crystal & symmetry & theory & remark & result \\
\hline
LaPbSOCl & Pm & HSE06 & - & theoretical density 5.401 g cm⁻³; average nearest-neighbor distance 2.558 angstrom; lattice parameter a 7.093 angstrom; lattice parameter b 4.138 angstrom; c-axis lattice parameter 9.262 angstrom; ∠(a, c) of the conventional cell 103.7 deg \\
Sr2Mn2SnGe & Imma & PBEsol & not the ground state & theoretical density 5.370 g cm⁻³; average nearest-neighbor distance 2.811 angstrom; lattice parameter a 6.304 angstrom; lattice parameter b 6.417 angstrom; c-axis lattice parameter 14.57 angstrom; Sn–neighbour distance averaged over the 4 closest atoms 2.734 angstrom \\